DFT-HSE06 gives Er-substituted wurtzite GaN (4.17% cation-site substitution) (stress-free, Ga46Er2N48 SQS supercell, one configuration, monodomain) (remark: not checked against measurements) an elastic constant C11 of 347 GPa, an elastic constant C12 of 132 GPa, an elastic constant C13 of 103 GPa, an elastic constant C33 of 368 GPa and an elastic constant C44 of 94 GPa.

DFT-r2SCAN gives the (10-10) IDB* in beryllium monoxide (BeO) (P63mc, no. 186) (with a periodicity of 30 Å) (remark: not checked against measurements) a calculated band gap without the fault of 8.557 eV.

r2SCAN with semicore states predicts that a Zn atom (bonded to 4 O at 1.95 to 2.04 Å) in amorphous In-Ga-Zn oxide (In:Ga:Zn = 2:2:1) (defect-free, quenched sample 4) (remark: such values missed their lab check; a learned potential made the glass) has a quadrupole coupling C_Q of ⁶⁷Zn of -4.5 MHz.

PBE0-D3(BJ)//ωB97X-D3(BJ) predicts that gaseous GaH(NMe3) (name: hydrido(trimethylamine)gallium) (remark: not checked against measurements) has a vertical ionization energy of 6.93 eV and an adiabatic ionization energy of 6.59 eV.

PBE0-D3(BJ)//ωB97X-D3(BJ) gives gaseous Ge(OEt)2 (name: diethoxogermanium) (remark: not checked against measurements) a vertical ionization energy of 9.31 eV, an adiabatic ionization energy (the cation is rearranged) of 8.43 eV, an adiabatic electron affinity of 0.33 eV and an anion vertical detachment energy of 0.86 eV.

ωB97M-V//ωB97X-D3(BJ) predicts that gaseous GaMe(SiMe3) (name: methyl(trimethylsilyl)gallium) has a change in the cation's energy on relaxing from the neutral's geometry of -0.97 eV and a change in the anion's energy on relaxing from the neutral's geometry of -0.52 eV.

DFT-HSE06 predicts that P42/nmc Hf0.5Zr0.5O2 containing 3.12 cation% Gd, 3.12 cation% Ga and compensating vacancies on 1.56% of O sites (zero external stress, random alloy modelled by one Hf15Zr15GdGaO63 SQS) (remark: not checked against measurements; the tetragonal cell is distorted, and is tetragonal only on average; 4f levels left out) has a calculated band gap (counting any defect levels) of 5.8 eV.

r2SCAN+rVV10//rev-vdW-DF2 predicts that the reaction Al(iPr-amd)(CH3)* → Al(CH3)* + iPr-amd* on Al-terminated θ-CuAl2(001) (iPr-amd: N,N'-diisopropylacetamidinate) (remark: this method puts whole depositions too far uphill) has a reaction energy (each species adsorbed separately) of 0.21 eV.